Calculated properties

[r²SCAN+rVV10] bare Mo(110), C atom (bonded to 2 H and 2 C) of intact adsorbed CpH, coverage 0.89 per nm²: length of the shortest carbon–hydrogen bond = 1.10 Å, max. C-H bond distance = 1.11 Å, carbon–carbon bond length = 1.52 Å, height h above the top non-H atom of the adsorbate-free slab = 2.6 Å
[PBEsol on HSE06 geometries] Hf1 O4 Zr1 (Pc, #7), nearest-neighbor C(O)–W(Hf) pair, polar orthorhombic phase, Hf and Zr in alternate (001) planes, charge +1, spin 1/2, on the O site with 2 Hf and 1 Zr at a mean 2.11 Å, about C1 symmetry, nucleus: W with 1 C at 1.85 Å and 6 O at 1.99 to 2.28 Å, part of the defect, 1.85 Å from the atom with the most spin (remark: transition-metal guests' couplings missed their lab check; this charge is never the stable one; much of the isotropic part may be the PAW potential's error; the PAW potential made test molecules' isotropic parts too large; the orbital term is left out, and may be large; the isotropic part lacks core polarization): ¹⁸³W isotropic hyperfine coupling constant = -29.5 MHz
[RPBE] single Os atom adsorbed on Rh(110) (remark: the same calculation in r2SCAN+rVV10 missed its lab check on barriers; functionals disagree on its spin): activation energy for adatom hopping along the easiest direction = 0.597 eV, E_d (hopping, second easiest direction) = 1.809 eV, energy barrier for the exchange mechanism with a surface atom = 0.562 eV
[PBE0-D3(BJ) on a saddle from the learned potential OrbMol-v2] abstraction GeH₄(g) + F(g) → GeH₃(g) + HF(g) (remark: not checked against measurements; DFT didn't confirm this saddle): doublet transition-state energy without ZPE, relative to the free reactants = -4.1 kJ mol⁻¹
[G0W0@ωB97X-D3(BJ)//ωB97X-D3(BJ)] gaseous CF3CHF, name: 1,2,2,2-tetrafluoroethyl radical (remark: not checked against measurements): ionisation energy of occupied level 7, counted from the highest, degenerate levels grouped = 18.2 eV, ionisation energy of occupied level 8, counted from the highest, degenerate levels grouped = 19.0 eV, ionisation energy of occupied level 9, counted from the highest, degenerate levels grouped = 20.6 eV, ionisation energy of occupied level 10, counted from the highest, degenerate levels grouped = 20.9 eV, ionisation energy of occupied level 11, counted from the highest, degenerate levels grouped = 22.9 eV, ionisation energy of occupied level 12, counted from the highest, degenerate levels grouped = 25.5 eV
[HSE06 (relaxed in HSE06)] O vacancy filled by one H in amorphous In-Sn-Zn oxide, In:Sn:Zn atomic ratio 4:1:1, site-averaged value (remark: a learned potential made the glass; not checked against measurements; in r2SCAN it would probably ionise first at some sites): minimum single-hop migration barrier of H among metal sites, q = +1 = 1.49 eV, minimum one-step migration barrier of H from a metal cation to a lattice oxygen, giving OH, in the +1 charge state = 0.97 eV
[r²SCAN molecular dynamics] α-cristobalite SiO2(101) with 4.9 OCH3 per nm², one impact of a neutral 25 eV Ar atom, incident along the normal, aimed at a point 0.1 Å from the highest Si atom, on a line that passes 1.24 Å from H 1.9 Å above the top and 1.33 Å from C 0.8 Å above the top, slab at 0 K, depths below the host's highest atom, negative above it (remark: one trajectory, not a mean): instantaneous depth of the bombarding particle 42.2 fs into the trajectory = -0.82 Å, instantaneous depth of the bombarding particle 72.1 fs into the trajectory = 0.29 Å, instantaneous depth of the bombarding particle 111.7 fs into the trajectory = 0.69 Å, instantaneous depth of the bombarding particle 189.6 fs into the trajectory = -1.33 Å, instantaneous depth of the bombarding particle 250 fs into the trajectory = -3.16 Å
[r²SCAN-D4/SMD//B3LYP-D4 with no outer waters] reaction of aqueous [Sr(H₂O)₉]2+ with Br- to form [SrBr(H₂O)₆]+ and 3 H₂O (remark: the same calculation in ωB97M-V/SMD missed its lab check; the method's mean absolute error on like measurements is 10.1 log units): log10 of the association constant at 25 °C = 2.1
[r²SCAN-D4/SMD//B3LYP-D4] aqueous cleavage of the Si-O bond of Si(OH)3-OB(OH)3⁻ (a cluster model of borosilicate glass) by HF with H3PO4, 3 extra explicit H2O, [preassociated etchant] = 1 M, associative alternative to the lowest-energy path found (remark: this method missed its lab check): effective activation Gibbs energy at 25 °C (maximum rise above the lowest preceding minimum, reactants included) = 58.3 kJ mol⁻¹
[G0W0@ωB97X-D3(BJ)//ωB97X-D3(BJ)] gaseous ZrCl3(OPh), name: trichloro(phenoxo)zirconium (remark: not checked against measurements): ionisation energy of occupied level 19, counted from the highest, degenerate levels grouped = 19.9 eV, ionisation energy of occupied level 20, counted from the highest, degenerate levels grouped = 20.3 eV, ionisation energy of occupied level 21, counted from the highest, degenerate levels grouped = 23.5 eV, ionisation energy of occupied level 22, counted from the highest, degenerate levels grouped = 24.0 eV, ionisation energy of occupied level 23, counted from the highest, degenerate levels grouped = 24.5 eV, ionisation energy of occupied level 24, counted from the highest, degenerate levels grouped = 26.6 eV
[PBE0-D3(BJ)//ωB97X-D3(BJ)] gas-phase dissociative ionization e⁻ + Co(vtms)(CO)(NO) → Co(CO)(NO) + SiMe3(vinyl)⁺ + 2 e⁻, vtms: vinyltrimethylsilane (remark: not checked against measurements): thermodynamic threshold energy at 0 K = 10.49 eV
[r²SCAN with semicore states] a-InGaZnO (In:Ga:Zn = 4:1:1), Ga atom (bonded to 4 O at 1.82 to 1.89 Å), no defects, quench #6 (remark: such values missed their lab check; a learned potential made the glass): ⁷¹Ga quadrupolar coupling constant C_Q = -12.4 MHz